Simulation summary

Calculations on hexagonal ordered Ge0.5Si0.5C (space group P-6m2) (+1% uniaxial strain along [11-20], other dimensions held) with r2SCAN+D3(BJ) yield a lowest zone-center optical phonon frequency (negative if imaginary) of 40.95 cm^-1. With HSE06, we obtain for wolframite-type GaTaO4 (+1.2% biaxial strain in the (001) plane) a lowest zone-center optical phonon frequency (negative if imaginary) of 114.1 cm^-1. Calculations on BeCdZn4S2TeSe3 (space group P1) with HSE06 (remark: doubtful: it includes the strain energy of another functional's geometry) yield a mixing energy relative to Be2Zn4S2TeSe3 and Cd2Zn4S2TeSe3 in the C2 structure of -8.542 meV per atom. With GAM, we obtain for tetragonal YHf2TaO8 (space group I-4m2) an electron effective mass of 1.42 mₑ.